{"compound": "trigonal S3SeVW", "space_group": "P3m1, trigonal", "system": "P replacing S (P_S) (site 1 of 6), 1 of 18 replaced", "method": "BEEF-vdW", "substitution energy E_sub [eV]": 1.7}
{"compound": "LaMo6Se8", "space_group": "R-3", "system": "P substituting for Se (4-fold site), 1 in 16", "method": "DFT-HSE06", "substitution energy E_sub [eV]": 1.1}
{"compound": "monoclinic Bi2CsCuS4", "space_group": "P21/m, monoclinic", "system": "Te replacing S (Te_S) (next to 4 Bi), 1 of 16 replaced", "method": "SG4", "remark": "doubtful: it includes the strain energy of another functional's geometry", "substitution energy E_sub [eV]": 0.7}
{"compound": "Y3O", "space_group": "R-3c", "system": "F substituting for O, 1 in 8", "method": "DFT-PBEsol", "substitution energy E_sub [eV]": 0.9}
{"compound": "monoclinic As2Ga2In3Sb3", "space_group": "C2, monoclinic", "system": "N replacing As (N_As) (next to 4 In), 1 of 6 replaced", "method": "DFT-r2SCAN", "substitution energy E_sub [eV]": 1.7}
{"compound": "monoclinic O4Sn3", "space_group": "P21/c, monoclinic", "system": "Ru replacing Sn (Ru_Sn) (3-fold site), 1 of 12 replaced", "method": "r2SCAN+rVV10", "substitution energy E_sub [eV]": 4.1}
{"compound": "tetragonal Cu4In2MnTi", "space_group": "P4/mmm, tetragonal", "system": "Mo replacing Ti (Mo_Ti), 1 of 4 replaced", "method": "DFT-PBEsol", "substitution energy E_sub [eV]": 1.7}
{"compound": "TiNiAg", "space_group": "I4mm", "system": "Al substituting for Ni, 1 in 9", "method": "r2SCAN+rVV10", "substitution energy E_sub [eV]": 0.5}
{"compound": "InGa3TeSe3", "space_group": "P3m1", "system": "Cl substituting for Se (site 2 of 3), 1 in 12", "method": "r2SCAN+D3(BJ)", "substitution energy E_sub [eV]": 0.7}
{"compound": "tetragonal Al3Ni2Rh", "space_group": "P4/mmm, tetragonal", "system": "Ag replacing Ni (Ag_Ni), 1 of 8 replaced", "method": "SevenNet-0 (machine-learned potential)", "substitution energy E_sub [eV]": 1.5}
{"compound": "trigonal Mg3RuZn8", "space_group": "P3m1, trigonal", "system": "Cu replacing Mg (Cu_Mg) (next to 1 Mg, 3 Ru and 12 Zn), 1 of 9 replaced", "method": "SOGGA", "substitution energy E_sub [eV]": 1.0}
{"compound": "rock salt CHf", "system": "Ag replacing Hf (Ag_Hf), 1 of 16 replaced", "method": "DFT-HSE06", "remark": "doubtful: it includes the strain energy of another functional's geometry", "substitution energy E_sub [eV]": 8.1}
{"compound": "triclinic S2Sc3Te2", "space_group": "P-1, triclinic", "system": "Se replacing S (Se_S), 1 of 10 replaced", "method": "DFT-r2SCAN", "substitution energy E_sub [eV]": 0.4}
{"compound": "ZB AsIn", "system": "W replacing In (W_In), 1 of 16 replaced", "method": "SCAN+rVV10", "remark": "doubtful: it includes the strain energy of another functional's geometry", "substitution energy E_sub [eV]": 3.5}
{"compound": "cubic MgRhScZn", "space_group": "F-43m, cubic", "system": "Pt replacing Rh (Pt_Rh), 1 of 8 replaced", "method": "r2SCAN+SOC", "substitution energy E_sub [eV]": -0.9}
{"compound": "tetragonal GeYZr", "space_group": "I4/mmm, tetragonal", "system": "Al replacing Ge (Al_Ge), 1 of 10 replaced", "method": "WC", "remark": "doubtful: it includes the strain energy of another functional's geometry", "substitution energy E_sub [eV]": 1.6}
{"compound": "rhombohedral C3N6Sc2", "space_group": "R-3c, rhombohedral", "system": "Ga replacing C (Ga_C), 1 of 12 replaced", "method": "DFT-HSE06", "substitution energy E_sub [eV]": 4.0}
{"compound": "monoclinic Ag2Cr2S6Si", "space_group": "C2/m, monoclinic", "system": "I replacing S (I_S) (3-fold site), 1 of 18 replaced", "method": "DFT-PBEsol", "remark": "not the ground state", "substitution energy E_sub [eV]": 0.4}
{"compound": "Ruddlesden-Popper Ba2SnO4", "space_group": "I4/mmm", "system": "Pb substituting for Sn, 1 in 5", "method": "N12", "remark": "doubtful: it includes the strain energy of another functional's geometry", "substitution energy E_sub [eV]": 2.9}
{"compound": "tetragonal Mn2SiW", "space_group": "P4/mmm, tetragonal", "system": "Ge replacing Si (Ge_Si), 1 of 8 replaced", "method": "DFT-HSE06", "remark": "doubtful: it includes the strain energy of another functional's geometry", "substitution energy E_sub [eV]": 1.0}
{"compound": "trigonal C6Cr3NbTa2", "space_group": "P3m1, trigonal", "system": "P replacing C (P_C) (site 5 of 6), 1 of 24 replaced", "method": "DFT-PBEsol", "substitution energy E_sub [eV]": 0.1}
{"compound": "rhombohedral Pd3S8", "space_group": "R-3, rhombohedral", "system": "Se replacing S (Se_S) (4-fold site), 1 of 24 replaced", "method": "GAM", "remark": "doubtful: it includes the strain energy of another functional's geometry", "substitution energy E_sub [eV]": 0.1}
{"compound": "triclinic BaCu8P4", "space_group": "P-1, triclinic", "system": "Au replacing Cu (Au_Cu) (11-fold site), 1 of 16 replaced", "method": "MACE-MPA-0 (machine-learned potential)", "substitution energy E_sub [eV]": 0.5}
{"compound": "hexagonal CoSiTi", "space_group": "P-62m, hexagonal", "system": "Hf replacing Ti (Hf_Ti), 1 of 9 replaced", "method": "DFT-r2SCAN", "substitution energy E_sub [eV]": 0.1}